compound  case  functional  remark  result
Zn solute diffusion along the fcc-Rh Σ7 (321)/[-111] symmetric tilt GB  -  r²SCAN  this method missed its lab check  migration barrier of the pair of substitutional Zn and a vacancy on Rh sites (along [-111]) 0.95 eV; migration barrier of the pair of substitutional Zn and a vacancy on Rh sites (along [1-45]) 0.95 eV; migration barrier of the Zn interstitial or interstitialcy (along [-111]) 1.61 eV
Zn diffusing along the Rh(111)/TiN(111) CSL interface (Ti termination)  matched at 16:13 surface cells, rotated by 13.9°, TiN strained by -0.4% and -0.4%  r²SCAN  this method missed its lab check; an idealized interface; metastable, as the host can rebuild around the defect  migration barrier of the pair of substitutional Zn and a vacancy on Rh sites (along [-101]) 1.79 eV; migration barrier of the pair of substitutional Zn and a vacancy on Rh sites (along [1-21]) 1.79 eV